DFT results

A (1 1 0)-oriented surface of MoIr<sub>2</sub>Al (P4/mmm) (8.0 Å thick film) was studied in MS-PBEl (remark: doubtful: it includes the strain energy of another functional's geometry), where its surface energy γ equals 3.04 J/m^2. A sheet of CoTeI (P21/m) (1 layer) was studied in r2SCAN+rVV10, where its E<sub>vac</sub> − E<sub>VBM</sub> equals 5.19 eV. A neutral As vacancy (site 2 of 5) in Ga8P3As5 (Cm) (32-atom cell, from the pure elements) was studied in HSE06 (remark: doubtful: it includes the strain energy of another functional's geometry), where its energy of formation equals 3.44 eV. RbPbTlBr<sub>6</sub> (P312) was studied in r2SCAN, where its a equals 7.580 Å, its c-axis lattice parameter equals 7.309 Å, its mass density equals 4.459 g cm⁻³, its mean NN distance equals 2.884 Å and its shortest interatomic distance d<sub>min</sub> equals 2.781 Å. Within TASK, a neutral N vacancy in Ca2NH (Fd-3m) (32-atom cell) is found to have a cell spin magnetic moment of 1 μ_B and a max. atomic spin moment m<sub>s</sub> of 0.028 μ_B. Cu substituting for Ni in Sc3Ni2Ga (P4/mmm) (1 in 8) was studied in TM, where its N(E) within ~0.4 eV of E<sub>F</sub> equals 0.649 states/eV per atom. A (1 0 0)-oriented surface of NpAu<sub>2</sub>Si<sub>2</sub> (I4/mmm) (4.2 Å thick film) was studied in r2SCAN, where its N(E) within ~0.2 eV of E<sub>F</sub> equals 0.324 states/eV per atom, its electron spin polarization in an energy window around E<sub>F</sub> equals 24.49 % and its max. atomic spin moment m<sub>s</sub> equals 3.920 μ_B. MgV<sub>2</sub>P<sub>2</sub>O<sub>10</sub> (C2/m) was studied in PBEsol, where its max. atomic spin moment m<sub>s</sub> equals 0.738 μ_B. Within HSE06, Ta5AlSi2 (I4/mcm) is found to have a N(E) within ~0.4 eV of E<sub>F</sub> of 0.206 states/eV per atom. Within PBEsol, the (100) surface of Ba3Sr (C2/m) (6.1 Å film) (remark: doubtful) is found to have a N(E) within ~0.2 eV of E<sub>F</sub> of 1.578 states/eV per atom. Within PBEsol, a (1 1 0)-oriented surface of SrSiAs<sub>2</sub> (I-42d) (12.6 Å thick film) is found to have an E<sub>vac</sub> − E<sub>CBM</sub> of 3.26 eV. A Li substitutional on Ga in Mg<sub>6</sub>ZnGa (I4/mmm) (1 out of 5) was studied in SevenNet-0 (machine-learned potential), where its substitution energy equals -0.02 eV. A Sr substitutional on Ba (10-fold site) in Ba<sub>4</sub>OBr<sub>6</sub> (P6<sub>3</sub>mc) (1 out of 16) was studied in vdW-DF3-opt2 (remark: doubtful: it includes the strain energy of another functional's geometry), where its substitution energy equals 0.26 eV. Within PBEsol+D3(BJ), a (1 0 0)-oriented surface of In<sub>4</sub>AlN<sub>5</sub> (I-4m2) (5.1 Å thick film) (remark: doubtful: the cells may differ in a second way, such as a distortion that only some of them made, so their differences needn't come from the stated change) is found to have an E<sub>vac</sub> − E<sub>VBM</sub> of 5.02 eV. A (11-20)-oriented surface of Ti<sub>2</sub>In<sub>2</sub>N (R-3m) (10.9 Å thick film) was studied in SG4, where its N(E) within ~0.2 eV of E<sub>F</sub> equals 0.608 states/eV per atom. Within HSE06, a neutral Pt vacancy in Mo2RhPt (Pmm2) (32-atom cell) is found to have a N(E) within ~0.4 eV of E<sub>F</sub> of 0.553 states/eV per atom. A (1 1 0)-oriented surface of V<sub>2</sub>CrMn (Fm-3m) (6.1 Å thick film) was studied in r2SCAN, where its E<sub>vac</sub> − E<sub>F</sub> equals 4.90 eV. Pd substituting for Ni in CaYNi4Si4 (Cmmm) (1 in 12) was studied in HSE06, where its substitution energy equals -0.41 eV. Within r2SCAN+SOC, Nb substituting for Ti in TiV2Sn (P42/mmc) (12.5% Nb) (remark: doubtful: the cells may differ in a second way, such as a distortion that only some of them made, so their differences needn't come from the stated change) is found to have a N(E) within ~0.4 eV of E<sub>F</sub> of 1.271 states/eV per atom. Within rev-vdW-DF2, the (100) surface of Ti2TaNbN4 (I4/mmm) (10.8 Å film) is found to have an E<sub>vac</sub> − E<sub>F</sub> of 3.38 eV. Ba substituting for Sr (site 3 of 3) in Sr3CaFe4O12 (Amm2) (1 in 6) was studied in OFR2, where its N(E) within ~0.4 eV of E<sub>F</sub> equals 0.246 states/eV per atom, its electron spin polarization in an energy window around E<sub>F</sub> equals -32.37 %, its cell spin magnetic moment equals 27.34 μ_B and its max. atomic spin moment m<sub>s</sub> equals 2.780 μ_B. Ba2LaRuS3O3 (Fmm2) was studied in PBEsol, where its E<sub>f</sub> equals -1.84 eV/atom. The (010) surface of Rb2WF4Cl2 (C2/m) (6.2 Å film) was studied in PBEsol, where its surface energy γ equals 0.27 J/m^2. Within HSE06+D3, a sheet of Y2CBr2 (R-3m) (2 layers) is found to have an E<sub>vac</sub> − E<sub>CBM</sub> of 4.57 eV.